Simulation summary

Crystal  System  Functional  Remark  ΔE of the same dissociation (separated reactants → most stable product found, not necessarily bonded as written) [eV]
pristine anatase TiO2(101)  etch step *TiCl3 + HCl(g) → *TiCl3-Cl + H (on 1 O) (HCl splitting its H-Cl bond; once the site has reacted with 3 HCl), 1.16 nm² cell  RPBE//r²SCAN+rVV10  not checked against measurements; other bonds change too  -0.25